Simulation summary

[DFT-HSE06] Zr6C2NSe3 (C2/m, #12), Cl on the Se site (site 1 of 2), sublattice concentration 1/9: substitution energy = 0.63 eV
[SevenNet-0 (machine-learned potential)] AgYS2(1 0 0) slab (P2/m, #10), t_film = 13.0 Å: surface formation energy = 0.28 J/m2
[DFT-HSE06] beta-TiAl2O5 (Cmcm, #63), Se on the Al site, sublattice concentration 1/12: calculated largest E_g near the Fermi energy = 2.036 eV, calculated HOMO-LUMO gap = 1.521 eV, net spin magnetization integrated over the cell = 1 Bohr magnetons, highest spin moment of any atom = 0.713 Bohr magnetons
[DFT-HSE06] Be2PN3 (Cmc21, #36), Se on the N site (next to 3 Be and 1 P), sublattice concentration 1/18 (remark: doubtful: two programs disagree under PBEsol): substitution energy = 6.85 eV